DFT results

## SrAuP(001) (P2$_1$3), 9.8 Å thick layer
HSEsol results
theoretical band gap E$_g$: 0.60 eV

## InGaBi2 (I-42d), (110) surface, 9.2 Å film
HSE06 results
theoretical band gap E$_g$: 0.55 eV

## Ba$_4$SiGe$_7$ (R3)
MS0 results
theoretical band gap E$_g$: 0.35 eV

## BaPbCa$_2$SbBiS (I4mm)
HSE06 results
theoretical band gap E$_g$: 0.78 eV